Calculations on Ag2CdTiSSe3 (Amm2) with MACE-MPA-0 (machine-learned potential) yield a min. optical phonon freq. at Γ (imag. as negative) of 17.55 cm^-1.